First-principles data

1. WAmBaKO6 (No. 216): r2SCAN magnetic moment at the Am site 5.29 μ_B, magnetic moment at the W site 0.05 μ_B
2. C16H10ClNO2 (No. 2): r2SCAN+rVV10 energy above the ground-state hull 278 meV/atom, cohesive energy per atom 5.38 eV/atom, mass density 1.53 g/cm3
3. Co4VTi5 (No. 123): r2SCAN net magnetic moment μ 0.14 μ_B/atom
4. AlFe10B3 (No. 225): r2SCAN logarithmic derivative of the magnetic moment with respect to volume 0.77, incompressibility K 182 GPa
5. Sn2Pd5LaCa (No. 123): r2SCAN formation enthalpy -0.71 eV/atom
6. Ga4Ir3La (No. 123), 193Ir Mössbauer effect: r2SCAN mean isomer shift δ with respect to metallic iridium 1.17 mm/s
7. Co2SbTe3 (Pm), 121Sb Mössbauer spectrum: r2SCAN Sb Mössbauer isomer shift with respect to InSb -1.09 mm/s, Sb quadrupole coupling constant -12.83 mm/s, main component V_zz of the EFG tensor at Sb 29.3 ×10²¹ V/m², EFG asymmetry (Sb) 0.08
8. Ga6AuAc (No. 123): r2SCAN number of electrons in occupied 6d states per Ac atom 2.2, centroid of the occupied Ac 6d PDOS (E_F = 0) -3.36 eV, number of electrons in occupied 5f states per Ac atom 0.5, centroid of the occupied Ac 5f PDOS (E_F = 0) -3.12 eV, number of electrons in occupied 5d states per Au atom 9.4, centroid of the occupied Au 5d PDOS (E_F = 0) -5.81 eV
9. YAgI4O12 (No. 9): r2SCAN+rVV10 NN I–O separation 1.80 Å, NN Y–O separation 2.28 Å, NN Ag–O separation 2.31 Å
10. Sr3CaO4 (Cmmm): r2SCAN stiffness matrix element C44 59.5 GPa, stiffness matrix element C55 68.9 GPa, stiffness matrix element C66 60.0 GPa
11. NaBi2RhO6 (R3): r2SCAN number of electrons in occupied 2p states per O atom 4.9, centroid of the occupied O 2p PDOS (E_VBM = 0) -3.67 eV
12. Sr2CeThAs4 (P2/m): r2SCAN+rVV10 calculated direct gap E_g^dir 0.69 eV, bandgap calculated with spin–orbit coupling (SOC) 0.53 eV